Computed values

According to r2SCAN+SOC, the (110) face of PdAl4Si in I41/amd (6.3 Å film) has a WF of 4.54 eV.
At the r2SCAN level, the (010) surface of Ba2ThCu2S5 in C2/m (4.1 Å film) shows an IP of 4.11 eV.
According to LDA, the (110) face of Y5Bi4Te in I4/m (13.9 Å film) has a WF of 3.97 eV.
According to HSE06, a Cu substitutional on Au in CaLaAuZn in F-43m (1 in 8) has a substitutional energy of 1.37 eV.
According to PBEsol, ZrNbSb in Fmmm has a density of states N(E) averaged over approximately EF ± 0.4 eV of 0.556 states/eV per atom, a G_Hill of 42.28 GPa, a VRH Young's modulus of 115.2 GPa, a ν_VRH of 0.362, a longitudinal sound velocity vl (polycrystalline) of 4.875 km/s and a vt (polycrystal) of 2.267 km/s.
According to PBEsol, Au3Cu in Pmmm has a density of states N(E) averaged over approximately EF ± 0.2 eV of 0.283 states/eV per atom and a Fermi-surface average of vF of 10.47 10⁵ m/s.
At the LAK level, PbRuO3 in P63mc (remark: doubtful: it includes the strain energy of another functional's geometry) shows a formation energy per atom of -1.26 eV/atom.
At the PBEsol level, the (100) face of AgCuAl in P21/m (8.2 Å film) shows a density of states N(E) averaged over approximately EF ± 0.2 eV of 0.300 states/eV per atom.
According to MACE-MPA-0 (machine-learned potential), the (100) surface of SrCaTe4 in P4/nbm (6.8 Å film) has an E_surf of 0.34 J/m^2.
According to MACE-MPA-0 (machine-learned potential), the (110) surface of Pt3Ni2Au in P4/mmm (3.9 Å film) has an E_surf of 1.71 J/m^2.
At the PBEsol level, a neutral missing Mg atom (site 2 of 3) in Mg5Ta3N8 in R-3m (32-atom cell, from the pure elements) shows a formation energy of 3.37 eV.
According to PBEsol, a thin film exposing the (010) face of Bi2InSbTe6 (about 10 Å thick (on the ordered crystal's own axes), with Ga for the outermost Sb) has a theoretical energy band gap of 0.00 eV.